According to r2SCAN meta-GGA, Al4Si2C5 in C2/c has a calculated band gap of 1.80 eV.
At the r²SCAN+U level, Ni₄OF₆ in P4/mbm, tetragonal shows an atomic volume of 13.1 Å3/atom.